| crystal | symmetry | case | method | remark | result |
|---|---|---|---|---|---|
| AlCu | #123 | -2% equibiaxial strain in (110) | DFT-r2SCAN | without LO-TO splitting | highest Γ-point phonon frequency 287 1/cm |
| ZrTiO4 (zirconium titanate) | #119 | - | WC | - | cell volume per atom 12.8 A^3/atom |
| Si2N2O | Cmc21 | +2.4% biaxial strain in the (010) plane | DFT-PBEsol | - | E_strain 14.13 meV per atom; average of the two in-plane principal stresses (tension taken as positive) 8.077 GPa |
| WMoN2 | #38 | - | PET-OMAD-S (machine-learned potential) | - | cell volume per atom 10.0 A^3/atom |